Calculated properties

| Crystal | Symmetry | Method | Result |
|---|---|---|---|
| TbAl3(BO3)4 | R32 | r2SCAN | largest shear thickness coupling k2 11.5 %; largest clamped film e31f 1.58 C/m²; largest harvesting figure 28.4 GPa |
| Li2CoCl4 | No. 10 | r²SCAN+U | rms displacement at 298 K (Cl, a) 0.120 Å; rms displacement at 298 K (Cl, b) 0.115 Å; rms displacement at 298 K (Cl, c) 0.119 Å |